crystal  system  functional  remark  result
am-InGaZnO4  O atom (neighbours Zn at 1.88 Å (which has 4 O), Zn at 1.89 Å (3 O), In at 2.18 Å (6 O); 2.64 Å from the defect) at interstitial H (charge -1; as H on metal; nearest metals Ga at 1.6 Å, Zn at 1.8 Å, Zn at 2.9 Å, Zn at 3.2 Å and Zn at 3.3 Å)  LAK ΔSCF on r²SCAN geometries  not checked against measurements; a learned potential made the glass; the structure isn't a minimum in HSE06; usually not the lowest form at this charge; without the cell's charged background, about 0.2 eV higher per unit of positive charge  O 1s core-level shift (CLS) from the mean O binding energy in the pristine film -0.84 eV
*CH2CHC + *O → *CHCHC + *OH on Ir(211)  -  r²SCAN+rVV10//rev-vdW-DF2  not checked against measurements  reaction energy at infinite separation of the adsorbed species -0.44 eV